Computed values

AgAl₂Ti (space group No. 187) by PET-MAD-S 1.6 (machine-learned potential) => C44 59.18 GPa, ν_VRH 0.272, polycrystalline longitudinal elastic wave velocity vl 5.501 km s⁻¹, shear sound speed (polycrystalline) 3.079 km s⁻¹, Debye temperature from elastic constants 402.3 K
TiTaW2 (space group P4mm) by SevenNet-0 (machine-learned potential) => C44 12.92 GPa, ν_VRH 0.448, polycrystalline longitudinal elastic wave velocity vl 3.908 km s⁻¹, shear sound speed (polycrystalline) 1.205 km s⁻¹, Debye temperature from elastic constants 160.6 K